## Al$_{2}$As$_{2}$In$_{2}$PSb (Pm, monoclinic)
LDA results
remark: doubtful: it includes the strain energy of another functional's geometry
mixing enthalpy with respect to Pmm2 In$_{2}$Al$_{2}$PAs$_{3}$ and Pmm2 In$_{2}$Al$_{2}$PSb$_{3}$: 16.09 meV/atom